Task: estimate the an optimally tuned hybrid (PBE-based, with a spin-orbit correction) result for ThLaPN4 [P21/m, no. 11].
Answer: offset of the lowest direct gap above the band gap, calculated with the optimally tuned hybrid 0.13 eV

Task: estimate the r²SCAN+U result for Fe3Ba3Tl2O12 [P1, no. 1].
Answer: max. atomic moment 3.89 μ_B, magnetic polarization J 0.00 T and ferromagnetic stabilization energy relative to the lowest competing magnetic order -19 meV per magnetic atom

Q: What does HSE06 hybrid DFT give for Cd2OS [I-42d, no. 122]?
A: The calculated smallest direct gap is 1.32 eV and the density ρ is 5.57 g/cm³.

Q: What does GGA-PBE give for Al5Ni2Sc [Immm, no. 71]?
A: The magnetic moment per atom is 0.00 Bohr magnetons per atom.

Task: estimate the HSE06 hybrid DFT result for FeCuSm2O6 [P21/c, no. 14].
Answer: volume 11.3 A^3/atom

Task: estimate the r2SCAN meta-GGA result for Y2La3Sb3As [P63/mcm, no. 193].
Answer: density ρ 6.44 g/cm³, energy relative to competing phases 94 meV atom⁻¹, cohesive energy of the solid 4.73 eV/atom and density of states at the Fermi level 0.37 per eV per atom

Task: estimate the r2SCAN meta-GGA result for Pd4Na2GeSb [Pmn21, no. 31].
Answer: E_f -0.43 eV/atom

Task: estimate the r2SCAN meta-GGA result for Be2NbHfB2 [P63/mmc, no. 194].
Answer: E_f -0.68 eV/atom

Task: estimate the r²SCAN+rVV10 result for AuGdSb [P63/mmc, no. 194].
Answer: modulus of rigidity (G) 38 GPa and E-modulus 99 GPa

Q: What does r2SCAN meta-GGA give for AgYb [Cmcm, no. 63]?
A: The E_f is -0.34 eV/atom.

Q: What does r2SCAN meta-GGA give for the (111) facet of Ir2Ac [Fd-3m, no. 227]?
A: The surface energy is 1.52 J m⁻².

Task: estimate the r2SCAN meta-GGA result for Ca3As4 [P21/c, no. 14].
Answer: E_f -1.09 eV/atom

Q: What does r2SCAN meta-GGA give for In2La4O9 [C2/m, no. 12]?
A: The calculated band gap Eg is 3.08 eV.

Q: What does HSE06 hybrid DFT give for HgCs4F4 [I4/mmm, no. 139]?
A: The calculated band gap Eg is 2.98 eV.

Task: estimate the r2SCAN meta-GGA result for Th3GeO8 [I-42m, no. 121].
Answer: magnetic moment per atom 0.00 Bohr magnetons per atom

Q: What does r2SCAN meta-GGA give for NiMgSc [Cmcm, no. 63]?
A: The modulus of rigidity (G) is 29 GPa and the E-modulus is 76 GPa.

Q: What does GGA-PBE give for NaCsTe [P4/nmm, no. 129]?
A: The E_f is -1.03 eV/atom.

Q: What does r2SCAN meta-GGA give for CuTiGe [P63/mmc, no. 194]?
A: The bulk modulus K is 146 GPa.

Q: What does r2SCAN meta-GGA give for Dy3Te2S3 [C2/m, no. 12]?
A: The E_f is -2.05 eV/atom.

Q: What does r²SCAN+U give for V2CrCsO7 [P2/c, no. 13]?
A: The volume is 13.3 A^3/atom.

Task: estimate the r2SCAN meta-GGA result for ferroelectric CsH2AsO4.
Answer: density ρ 3.55 g/cm³, energy relative to competing phases -15 meV atom⁻¹ and cohesive energy of the solid 3.92 eV/atom
When CsH2AsO4 (I-42d) is measured, the density is 3.53 g/cm³ (single crystal).

Task: estimate the r2SCAN meta-GGA result for Zn2BeCrN4 [I-4].
Answer: volume 10.1 A^3/atom

Task: estimate the diffusion Monte Carlo on cohesion (with LDA's fixed nodes, against r²SCAN) result for CaO.
Answer: cohesive energy correction ΔE_coh from diffusion quantum Monte Carlo -0.15 eV/atom

Q: What does r²SCAN+rVV10 give for CuPbCs2Cl6 [I4/mmm, no. 139]?
A: The E_f is -1.65 eV/atom.

Q: What does r2SCAN meta-GGA give for VBaS3 [Cc, no. 9]?
A: The density ρ is 3.98 g/cm³, the energy relative to competing phases is 6 meV atom⁻¹ and the cohesive energy of the solid is 4.78 eV/atom.
When VBaS3 (hexagonal, P63/mmc) is measured, the density is 4.28 g/cm³ (X-ray diffraction).

Q: What does r²SCAN0 give for BaRb2Cl4 [I-42d, no. 122]?
A: The volume is 31.2 A^3/atom.

Q: What does r2SCAN meta-GGA give for Lu3O4I [Cmcm, no. 63]?
A: The magnetic moment per atom is 0.00 Bohr magnetons per atom.

Q: What does GGA-PBE give for LuRh2B2 [Fddd]?
A: The volume is 14.1 A^3/atom.

Q: What does r2SCAN meta-GGA give for Ni2KAs2 [I4/mmm, no. 139]?
A: The magnetic moment per atom is 0.00 Bohr magnetons per atom.

Task: estimate the GGA-PBE result for VMoCo2 [Fm-3m].
Answer: density ρ 8.50 g/cm³, energy relative to competing phases 229 meV atom⁻¹, cohesive energy of the solid 5.35 eV/atom and density of states at the Fermi level 1.01 per eV per atom

Q: What does r2SCAN meta-GGA give for InCu2Li2 [P41212, no. 92]?
A: The E_f is -0.06 eV/atom.

Task: estimate the r²SCAN+rVV10 result for UO2(OH)2·H2O [Pnc2, no. 30] (remark: or more).
Answer: electron effective mass m* 50.00 m_0